Simulation summary

compound & space group & system & theory & remark & theoretical E_gap at the surface [eV] \\
\hline
CdGeO3 ilmenite & #148 & (0001) slab, outermost layer Cd, subsurface 3 O & r2SCAN & - & 2.31 \\
Ba2 O9 V3 & #4 & (10-1) slab, outermost layer O (out of BaO), subsurface Ba (out of BaO) and O & r2SCAN & - & 0.84 \\
clinopyroxene CaCoSi2O6 & - & (110) slab, outermost layer O, subsurface Co, O and Si & r2SCAN+U & - & 3.65 \\
ThTi2O6 & C2/c & (111) surface, ending in O over O and TiO2 & r2SCAN & - & 3.50 \\
Ge1 O6 S2 & #14 & (10-1) slab, outermost layer O, subsurface O and O & r2SCAN & - & 3.28 \\
Bi2 Mg1 Ni2 Zr1 & #122 & (101) slab, outermost layer a half-occupied layer of Ni, subsurface MgBi & r2SCAN & - & 0.00 \\
Ba2 Ir1 O6 Sr1 & #12 & (001) slab, outermost layer a half-occupied layer of Sr, subsurface O & r2SCAN & - & 0.60 \\
C10H8O6Zn & C2/c & (111) surface, ending in H (out of HC2) over H (out of H2C2), HC (out of ZnHCO3), H, H, HO, C, ZnO3 (out of ZnHCO3), HC2 (out of H2C2), 2 C (out of HC2) and HO2 & r2SCAN+rVV10 & - & 2.41 \\
Cs3Nb2Cl9 & P63/mmc & (0001) surface, ending in Cs over 3 Cl & r2SCAN+rVV10 & - & 0.79 \\
β-Ni2P2O7 & - & (110) slab, outermost layer 2 O, subsurface Ni & r2SCAN+U & - & 3.35 \\
O3 Ta1 Zn1 & #2 & (001) slab, outermost layer O, subsurface TaO & r2SCAN & - & 1.61 \\
S3 Y2 & #62 & (001) slab, outermost layer Y, subsurface S & r2SCAN & - & 0.99 \\
Ho1 K3 O8 V2 & #164 & (0001) slab, outermost layer a half-occupied layer of K, subsurface O & r2SCAN & 4f levels left out & 3.80 \\
In1 S3 Si1 & #162 & (0001) slab, outermost layer 3 S, subsurface Si & r2SCAN+rVV10 & - & 1.62 \\
hexagonal LaBr3 & P63/m & (10-10) surface, ending in Br over Br and La & r2SCAN+rVV10 & - & 3.61 \\
LaCuO3 & Pm-3m & (221) surface, ending in half a plane of CuO2 over LaO & r2SCAN & - & 0.03 \\